Q: What does HSE06 on r2SCAN+rVV10 geometries give for perovskite CaTiO3 with 2 Bi for Ca and 2 Sc for Ti in 8 formula units (one quasi-random cell, stress-free) (remark: not checked against measurements; the perovskite cell's tilts and polarity may come from its cation order)?
A: The ΔE vs. 0.75 CaTiO3 (perovskite) + 0.25 BiScO3 (perovskite) is 93.4 meV per formula unit.

Q: What does r2SCAN+rVV10 give for a surface Co atom (bonded to H and 9 Co, and to B of the adsorbate; 0.1 Å above the adsorbate-free surface's top heavy atom; one of 2 alike) beside the adsorbed product of the step B2H6 → H* + B2H5* (B2H6 dissociates at its B-H bond) on bare Co(0001) surface (surface coverage 1.19 nm⁻²) (remark: the product may have lower forms)?
A: The internuclear distance of the cobalt-hydrogen bond is 1.76 Å, the Co-Co bond length (min) is 2.43 Å, the maximum Co–Co bond length is 2.51 Å and the d(Co–B_ads) is 2.19 Å.

Q: What does r2SCAN+rVV10 give for the clean (2×2) adatom-reconstructed Si(111) surface, with rest atoms, after uptake of 5.2 Cl atoms/nm² (surface area of 1.53 nm² per cell) (remark: a rebuilt layer, which a real surface needn't reach; from a provisional projection)?
A: The avg. ICOHP (Si–Si back bonds, intact), before modification, surface Si binding 1 added Cl is -5.12 eV and the post-modification mean ICOHP of surviving Si-Si back bonds at surface Si bonded to 1 added Cl is -5.39 eV.

Q: What does ωB97M-V//ωB97X-D3(BJ) give for gaseous ZrCl3(NiPr2) (name: trichloro(diisopropylamido)zirconium)?
A: The N 2p character of the vertically ionized orbital is 61 %, the C 2p character of the vertically ionized orbital is 15 %, the Zr 4d character of the vertically ionized orbital is 10 %, the Cl 3p character of the vertically ionized orbital is 6 % and the RMS radius of the orbital vacated by vertical ionization is 1.8 Å.

Q: What does HSE06 ΔSCF give for an O atom (bonded to 3 Al at 1.76 to 1.90 Å; 3.4 Å from the defect's centre; 3.4 Å into the amorphous Al2O3 from the interface) at an O vacancy (charge 0; 2.1 Å into the amorphous Al2O3 from the interface) in a stack of amorphous In3GaZn2O8 capped with amorphous Al2O3 (remark: atoms' shifts narrowly missed their lab check; one small model of the interface)?
A: The O 1s chemical shift relative to the same atom in the absence of the defect is -0.04 eV.

Task: estimate the r2SCAN result for the hydrogen-scandium pair (H_i–Sc_Al) in AlN (total magnetic moment 1 μB for q = 0 and 0 μB for q = -1) (remark: one charge is never the lowest (negative U); this method missed its lab check).
Answer: trap level Et − Ev (0/-1) 1.57 eV and trap depth Ec − Et (0/-1) 3.34 eV

Q: What does ωB97X-D3(BJ) give for a ligand-transfer intermediate in the gas-phase reaction W(CH3)Cl4 + Al(CH3)3 → W(CH3)2Cl3 + Al(CH3)2Cl (doublet (S = 1/2), with the breaking bond not yet broken and the forming bond already formed)?
A: The entropy difference ΔS vs. free reactants (298 K, 1 bar) is -187.6 J/(mol K), the Hirshfeld fragment charge (first reactant) is -0.12 e and the α minus β electron population on the first reactant's atoms is 0.98.

Q: What does HISS give for Sb on Hf's site in HfSiO4 [I41/amd] (net spin 1 μB at charge -4 and 0 μB at charge -5) (remark: one charge is never the lowest (negative U); it has rearranged away from the named sites; an unsure charge correction; this method missed its lab check)?
A: The trap level Et − Ev (-4/-5) is 7.21 eV and the trap depth Ec − Et (-4/-5) is 1.00 eV.

Task: estimate the r2SCAN result for an O atom (bonded to 3 Ga; 2.81 Å from the defect) at an O vacancy (charge 0; the missing O was bonded to 2 In and 2 Ga; nearest metals Ga at 1.0 Å, Ga at 2.2 Å, In at 2.2 Å, In at 2.8 Å and Ga at 3.2 Å) in amorphous ternary oxide containing indium and gallium in a mole ratio of 1 to 5 (remark: such values missed their lab check; a learned potential made the glass).
Answer: NQCC C_Q for ¹⁷O 6.69 MHz and EFG asymmetry parameter η 0.20

Q: What does r2SCAN+rVV10 give for the band of the rock of CH3 bonded to C (mixed with the skeletal bend at C bonded to two C and O; the higher in wavenumber of 2 such; 8 modes per cell) at the reacting site after the step Cu(acac)2 → Cu(acac)* + acac* on pristine Ru(0001) (in-plane cell area of 1.0 nm²) (remark: the product may have lower forms)?
A: The fraction of the band's vibrational character from the assigned motion is 63 %.

Task: estimate the rev-vdW-DF2 result for the reaction Ti(N(CH3)2)2Cl2* + SiI3* → Ti(N(CH3)2)2Cl* + SiClI3* on Si-terminated C49-TiSi2(021) (axes a < c < b) (remark: further bonds break past the saddle).
Answer: r(Ti···Cl) of the scissile bond in the transition structure 2.71 Å, Cl-Si separation at the saddle point for the nascent bond 2.61 Å, magnitude of the imaginary frequency at the transition state in the rigid-slab approximation 116 cm⁻¹, net QTAIM charge on the adsorbate in the transition state -1.39 e and ZPE correction to the forward barrier -0.02 eV

Q: What does r2SCAN + one-dimensional multiphonon theory with HSE06 coupling give for magnesium-site platinum (Pt_Mg) in MgO (total magnetic moment 2 μB for q = 0 and 1 μB for q = -1) (remark: from an extrapolated curve; such values missed their lab check badly, and real capture can be far faster)?
A: The electron capture cross-section σn at 300 K via direct multiphonon emission, defect charge q = 0 before capture is 2e-14 cm².